First-principles data

formula  space group  system  theory  calculated band gap [eV]
Rb2GeClBr5  I4mm  ε_biax = +2.4% in the (001) plane, all other strains zero  DFT-PBEsol  0.88
Tl2NbSCl5  I4mm  -  hybrid DFT (HSE06)  2.87